{"formula": "free-standing (011) slab of polar orthorhombic (Pca21) HfO2 with 8 cation layers", "case": "P ∥ c, 1 H2O(ads) per face, 37 Å² cell", "xc": "one-shot HSE06 on r2SCAN+rVV10 orbitals and geometries", "remark": "not checked against measurements; the bare film is only metastable; it may have no barrier to the lower form; sensitive to the arrangement of H; only metastable", "change in ionisation energy from the bare film (from the bulk band edge, mean of both faces) [eV]": 0.67}
{"formula": "free-standing (101) slab of polar orthorhombic (Pca21) Hf0.5Zr0.5O2 with 8 cation layers", "case": "P ∥ c, alternating Hf/Zr planes, 3 HCl(ads)/37 Å² on each face", "xc": "one-shot HSE06 on r2SCAN+rVV10 orbitals and geometries", "remark": "not checked against measurements; the bare film is only metastable; it may have no barrier to the lower form; sensitive to the arrangement of H; only metastable", "change in ionisation energy from the bare film (from the bulk band edge, mean of both faces) [eV]": 2.11}
{"formula": "free-standing (111) slab of polar orthorhombic (Pca21) ZrO2 with 5 cation layers", "case": "in-plane lattice biaxially strained by -1.5%, c is the polar axis, negative face decorated with H⁺ and positive face with OH⁻, each at 1 per 44 Å²", "xc": "r2SCAN+rVV10", "remark": "not checked against measurements; the bare film is only metastable; sensitive to the arrangement of H", "change in ionisation energy from the bare film (from the bulk band edge, mean of both faces) [eV]": -0.63}